Simulation summary

crystal	symmetry	method	result
SnHfZn₂N₄	I-4	r2SCAN+rVV10	formation energy -0.62 eV/atom
Re₃C	R-3m	r2SCAN	bulk modulus 391 GPa